First-principles data

Within PBEsol, epsilon-tellurium(IV) iodide is found to have a ΔHf of -0.1 eV per atom. Experiment gives TeI4 (phase not stated) a formation enthalpy of -45.18 kJ/mol (298.15 K, vapour pressure).
CrOCl (chromium(III) oxide chloride) [Pmmn] was studied in r2SCAN+D4, where its ΔHf equals -2.1 eV per atom. When CrOCl (Pmmn) is measured, the formation enthalpy is -139 kcal/mol.
K4Nb2S11 [Pca21] was studied in HSE06+D3, where its ΔHf equals -1.0 eV per atom.
Within r2SCAN+D4, Ag7PbP3S12 [P2_1/c] is found to have a ΔHf of -0.3 eV per atom.